* Hf3Ni2Zn3 (space group P-62m, no. 189): r²SCAN calculated band gap with spin-orbit coupling 0.00 eV
* Ag2Ca3Sb4Zn2 (space group P-3m1, no. 164): r2SCAN+rVV10 electrons per atom (filled shells, Sb 5p) 4.7, band centre from the Fermi level (filled shells, Sb 5p) -2.91 eV
* AgCa4Cd3 (space group R-3m, no. 166): r²SCAN interband ε2 (3 eV) 6.8, interband ε2 (5 eV) 2.9
* La3Se4Sr (space group Cmmm, no. 65): r2SCAN+rVV10 unscreened plasma energy of free electrons 4.11 eV, least unscreened plasma energy over polarisations 3.86 eV, lowest plasmon 11.35 eV, sunlight absorbed by an opaque piece 51 %, daylight through a 10 nm film 72 %, width of hyperbolic range 0.00 eV
* Ni9Sc2Sr (space group R-3m, no. 166): r²SCAN magnetic moment 0.19 μB/atom
* La4CoO8 (space group Cmmm): r2SCAN+U electrons per atom (filled shells, O 2p) 4.8, band centre from the valence band top (filled shells, O 2p) -2.13 eV
* Am4CmN5 (space group I4/m): HSE calculated band gap 0.00 eV
* As2PSbY4 (space group P2/m, no. 10): r2SCAN+rVV10 electrons per atom (filled shells, Y 4d) 1.9, electrons per atom (filled shells, Sb 5s) 1.5, band centre from the Fermi level (filled shells, Sb 5s) -9.08 eV, electrons per atom (filled shells, Sb 5p) 3.8, band centre from the Fermi level (filled shells, Sb 5p) -2.13 eV, electrons per atom (filled shells, As 4s) 1.5